First-principles data

AM05 predicts that BaCa₃Pd intermetallic (space group Pm-3m, cubic) has a lowest optical phonon at the zone centre (negative if imaginary) of 38.83 cm⁻¹.

SevenNet-0+D3(BJ) (machine-learned potential) predicts that MoO₂ (molybdenum dioxide) (space group R3m, rhombohedral) has a lowest optical phonon at the zone centre (negative if imaginary) of 386.5 cm⁻¹.